First-principles data

Formula  Case  Functional  Remark  Length of the shortest adsorbate-to-surface F-Ta bond [Å]
SF6 adsorbed on clean cubic TaN(100) (distorted)  coverage 0.65 per nm², reacted: split into SF2 (on Ta) and 4 × F (on Ta), 4 S-F bonds opened  rev-vdW-DF2  the thin slab distorts; the surface is metastable, as it has a lower form  1.91